{"compound": "ordered Ga0.5Al0.5P", "space_group": "P3m1, no. 156", "system": "neutral Ga vacancy (VGa), calculated in a cell of 36 atoms", "method": "r2SCAN+D3(BJ)", "remark": "doubtful: the moment doesn't fit the electron count, so bands are partly filled on this k-mesh", "net spin moment of the cell [μB]": 1.5, "largest spin moment on one atom [μB]": 0.243}
{"compound": "low quartz (SiO2)", "system": "Al-for-Si substitution (AlSi), 1 of 9 replaced", "method": "PBE+D4", "net spin moment of the cell [μB]": 1, "largest spin moment on one atom [μB]": 0.226}
{"compound": "calcite-type AlBO3", "system": "Si-for-B substitution (SiB), 1 of 8 replaced", "method": "r2SCAN meta-GGA", "net spin moment of the cell [μB]": 1}
{"compound": "ordered In0.5Ga0.5As", "space_group": "P3m1, no. 156", "system": "Sn-for-As substitution (SnAs) (next to 1 Ga and 3 In), 1 of 18 replaced", "method": "DFT-LDA", "remark": "doubtful", "net spin moment of the cell [μB]": 0.499, "largest spin moment on one atom [μB]": 0.079}
{"compound": "In4TeSeS2", "space_group": "P3m1, no. 156", "system": "neutral In vacancy (VIn) (site 1 of 4), calculated in a cell of 32 atoms", "method": "PBE+D3(BJ)", "remark": "doubtful", "net spin moment of the cell [μB]": 0.112, "largest spin moment on one atom [μB]": 0.028}
{"compound": "ordered Mg0.75Zn0.25Te", "space_group": "P-43m, no. 215", "system": "Al-for-Mg substitution (AlMg), 1 of 12 replaced", "method": "DFT (PBE)", "remark": "doubtful", "net spin moment of the cell [μB]": 0.226, "largest spin moment on one atom [μB]": 0.029}
{"compound": "ordered Mg0.5Zn0.5O", "space_group": "P3m1, no. 156", "system": "neutral Mg vacancy (VMg) (site 1 of 3), calculated in a cell of 48 atoms", "method": "r2SCAN meta-GGA", "remark": "doubtful: the moment doesn't fit the electron count, so bands are partly filled on this k-mesh", "net spin moment of the cell [μB]": 1.841, "largest spin moment on one atom [μB]": 0.271}
{"compound": "Sr2CaTeO6", "space_group": "P21/c", "system": "N substituting for O (site 3 of 3), 8.33% N", "method": "DFT-LDA", "net spin moment of the cell [μB]": 1, "largest spin moment on one atom [μB]": 0.575}
{"compound": "Bi2VAsO8", "space_group": "C2, no. 5", "system": "neutral H in an interstitial position (H_i), calculated in a cell of 24 atoms", "method": "DFT (PBE)", "net spin moment of the cell [μB]": 0.999}
{"compound": "rhombohedral AlLaO3", "space_group": "R-3c, no. 167", "system": "neutral Al vacancy (VAl), calculated in a cell of 40 atoms", "method": "DFT (PBEsol)", "remark": "doubtful", "net spin moment of the cell [μB]": 3}
{"compound": "In4GaP3As2", "space_group": "Cm, no. 8", "system": "neutral P self-interstitial (P_i), calculated in a cell of 30 atoms", "method": "DFT-LDA", "remark": "doubtful", "net spin moment of the cell [μB]": 0.334, "largest spin moment on one atom [μB]": 0.055}
{"compound": "trigonal SbI3", "system": "Si-for-Sb substitution (SiSb), biaxial ε∥ = -0.5% on (0001), doping level 1/8", "method": "PBE+D3(BJ)", "net spin moment of the cell [μB]": 1, "largest spin moment on one atom [μB]": 0.232}
{"compound": "Sc2F3Br3", "system": "Se-for-Br substitution (SeBr) in a sheet, 1 of 12 replaced", "method": "r2SCAN+rVV10", "net spin moment of the cell [μB]": 1, "largest spin moment on one atom [μB]": 0.527}
{"compound": "Ga6P5As", "space_group": "P3m1, no. 156", "system": "Ge-for-P substitution (GeP) (site 5 of 5), 5% Ge doping", "method": "r2SCAN meta-GGA", "remark": "doubtful: the moment doesn't fit the electron count, so bands are partly filled on this k-mesh", "net spin moment of the cell [μB]": 0.556, "largest spin moment on one atom [μB]": 0.077}
{"compound": "novgorodovaite (CaCH2O3Cl)", "system": "neutral Cl vacancy (VCl), calculated in a cell of 32 atoms", "method": "PBE+D3(BJ)", "net spin moment of the cell [μB]": 1, "largest spin moment on one atom [μB]": 0.060}
{"compound": "ordered Sc0.5In0.5N", "space_group": "C2/m, no. 12", "system": "neutral Sc vacancy (VSc) (site 2 of 2), calculated in a cell of 24 atoms", "method": "PW91", "remark": "doubtful", "net spin moment of the cell [μB]": 0.479, "largest spin moment on one atom [μB]": 0.033}